1. ZnMgCd2S3Te in Pm, neutral S-site vacancy (next to 1 Cd, 2 Mg and 1 Zn), 32-atom supercell, elemental reference states: r2SCAN formation energy 3.82 eV
2. Ag3Au5 in I4/mmm, neutral Ag vacancy (next to 4 Ag and 8 Au), 32-atom cell, Au-rich: PBEsol formation energy 0.68 eV
3. BaSrTi2O6 in R3m, neutral O vacancy (6-fold site), 30-atom cell, from the pure elements: PBE formation energy 5.19 eV
4. perovskite-type NbRbO3 in Amm2, neutral Nb-site vacancy, 30-atom supercell, elemental reference states: r2SCAN formation energy 13.55 eV